First-principles data

Ta3Mo5 in Fmmm / BEEF-vdW / average volume per atom: 16.7 Å3/atom